* hexagonal Al1 Ta1 Zr1 (No. 194): EAM (force field) elastic constant C44 9.16 GPa, Poisson's ratio (Hill average) 0.409, longitudinal speed of sound in a polycrystal 4.125 km/s, transverse speed of sound in a polycrystal 1.617 km/s, elastic Debye temperature 200.6 K
* tetragonal Au2 C1 Ca4 N1 Rh2 (No. 139): MACE-MPA-0 (machine-learned potential) elastic constant C44 22.14 GPa, Poisson's ratio (Hill average) 0.315, longitudinal speed of sound in a polycrystal 4.231 km/s, transverse speed of sound in a polycrystal 2.200 km/s, elastic Debye temperature 271.1 K
* tetragonal Ag5 Co1 (No. 123): EAM (force field) elastic constant C44 52.63 GPa, Poisson's ratio (Hill average) 0.351, longitudinal speed of sound in a polycrystal 3.978 km/s, transverse speed of sound in a polycrystal 1.906 km/s, elastic Debye temperature 252.5 K
* rhombohedral Al1 O6 P1 Sc2 (No. 146): SevenNet-l3i5 (machine-learned potential) elastic constant C44 21.79 GPa, Poisson's ratio (Hill average) 0.371, longitudinal speed of sound in a polycrystal 6.678 km/s, transverse speed of sound in a polycrystal 3.025 km/s, elastic Debye temperature 448.3 K
* tetragonal Co1 Cu1 Pt4 W2 (No. 123): EAM (force field) elastic constant C44 85.65 GPa, Poisson's ratio (Hill average) 0.391, longitudinal speed of sound in a polycrystal 4.101 km/s, transverse speed of sound in a polycrystal 1.737 km/s, elastic Debye temperature 239.2 K
* trigonal Hg1 S5 Se1 Zn5 (No. 156): PET-OMAD-S (machine-learned potential) elastic constant C44 24.20 GPa, Poisson's ratio (Hill average) 0.321, longitudinal speed of sound in a polycrystal 4.580 km/s, transverse speed of sound in a polycrystal 2.350 km/s, elastic Debye temperature 285.6 K
* hexagonal Al1 Au1 Nb1 (No. 194): PET-MAD-S 1.6 (machine-learned potential) elastic constant C44 66.35 GPa, Poisson's ratio (Hill average) 0.319, longitudinal speed of sound in a polycrystal 4.795 km/s, transverse speed of sound in a polycrystal 2.470 km/s, elastic Debye temperature 322.2 K
* Ta5Se4 (I4/m): CHGNet 0.3.0 (machine-learned potential) elastic constant C44 12.70 GPa, Poisson's ratio (Hill average) 0.404, longitudinal speed of sound in a polycrystal 2.515 km/s, transverse speed of sound in a polycrystal 1.008 km/s, elastic Debye temperature 126.0 K
* hexagonal Ga1 Pt2 Si1 Zn4 (No. 187): PET-OMAD-S (machine-learned potential) elastic constant C44 28.99 GPa, Poisson's ratio (Hill average) 0.355, longitudinal speed of sound in a polycrystal 4.283 km/s, transverse speed of sound in a polycrystal 2.029 km/s, elastic Debye temperature 274.6 K
* trigonal Ga3 O14 Sb1 Si2 Sr3 (No. 150): SevenNet-0 (machine-learned potential) elastic constant C44 45.77 GPa, Poisson's ratio (Hill average) 0.308, longitudinal speed of sound in a polycrystal 5.779 km/s, transverse speed of sound in a polycrystal 3.041 km/s, elastic Debye temperature 423.8 K
* tetragonal Au1 Ir5 (No. 123): PET-OMAD-S (machine-learned potential) elastic constant C44 136.9 GPa, Poisson's ratio (Hill average) 0.282, longitudinal speed of sound in a polycrystal 4.822 km/s, transverse speed of sound in a polycrystal 2.655 km/s, elastic Debye temperature 361.2 K
* tetragonal Ge2 Mo5 Ti1 (No. 115): SevenNet-0 (machine-learned potential) elastic constant C44 56.27 GPa, Poisson's ratio (Hill average) 0.348, longitudinal speed of sound in a polycrystal 5.972 km/s, transverse speed of sound in a polycrystal 2.883 km/s, elastic Debye temperature 388.7 K